DFT results

According to r2SCAN+D3(BJ), Hf2TiS6 (P-3m1) (-2% biaxial strain in the (0001) plane) has an E_strain of 9.881 meV per atom and a half-trace of the in-plane stress tensor (compression negative) of -3.837 GPa.
At the Tersoff (force field) level, trigonal Ge2Si (P-3m1, No. 164) (+1.5% biaxial strain in the (0001) plane) shows an E_strain of 5.797 meV per atom and a half-trace of the in-plane stress tensor (compression negative) of 2.786 GPa.